Crystal	Space group	Functional	Remark	Result
orthorhombic YSi	Pnma, No. 62	r2SCAN	metallic, and in good metals electrons carry most of the heat	B/G 1.31; compressional wave velocity 6.49 km/s; transverse sound velocity 3.99 km/s; average sound velocity 4.40 km/s; Θ_D 469 K; minimum lattice thermal conductivity 1.0 W/(m K)
tetragonal CrCo5P	P4/mmm, No. 123	r2SCAN	-	plasma frequency ω_p 3.28 eV; Fermi-surface rms average of v_F 2.49 ×10⁵ m/s; ρ_0 × λ 13.2 ×10⁻¹⁶ Ω m²; minimum plasma frequency 2.98 eV; ħω_p (max) 3.42 eV; ρλ product along the best axis 11.5 ×10⁻¹⁶ Ω m²